Compound; Space group; Case; Method; Surface energy [J m-2]
NiSb2F8; C2/c; (001) surface, F-terminated, with F beneath; r2SCAN+U; 0.3